Calculated properties

HSE06@PBE gives AlBN2 [P-4m2] (ε_biax = -3% in the (110) plane) a theoretical smallest direct gap of 4.208 eV.
DFT-PBEsol gives La2Hf2O5Se2 [I4/mmm] (-0.75% biaxial strain in the (001) plane) a theoretical band gap of 1.64 eV.
vdW-DF2 gives TiSe3 [Cmcm] (ε_biax = -1.2% in the (010) plane) a density of states within about 0.2 eV of the Fermi level of 0.129 states/eV per atom.
GW (G₀W₀@r2SCAN) gives pyrite-type GeN2 [Pa-3] (uniaxially strained by -3% along [111]) a theoretical smallest direct gap of 4.909 eV and a median energy of the optical transitions of 10.49 eV.
DFT (LDA) predicts that MgAu5 [P-62m] has a density of states within about 0.2 eV of the Fermi level of 0.277 states/eV per atom.
PBEsol+SOC predicts that MgMnCl6 [P312] has a largest spin moment on one atom of 2.743 μB and a largest orbital moment on one atom, in size of 0.003 μB.
DFT-PBEsol predicts that Fe5Co2Pt [R3m] has a theoretical band gap of 0.00 eV.
DFT-PBEsol predicts that Nb4Ta3Mo2 [P-3m1] (remark: without LO-TO splitting) has a highest zone-center phonon of 220 cm⁻¹.
DFT-PBEsol gives Zr2PtCo3Si4 [P-4m2] an elastic constant C33 of 317.1 GPa, an elastic constant C44 of 97.47 GPa, a Poisson's ratio (Hill average) of 0.311, a longitudinal speed of sound in a polycrystal of 6.298 km/s, a transverse speed of sound in a polycrystal of 3.300 km/s and an elastic Debye temperature of 458.8 K.
LAK predicts that Sc2TiInO6 [R3] (at 2 GPa) has a density of states within about 0.2 eV of the Fermi level of 0.365 states/eV per atom, a spin polarisation near the Fermi level of 100 % and a largest spin moment on one atom of 0.792 μB.
MS1 gives AlSeCl [Pmmn] (remark: doubtful: it includes the strain energy of another functional's geometry) a formation energy of -1.16 eV per atom.
mTASK gives K2SiAsP [Ima2] a theoretical band gap of 2.94 eV.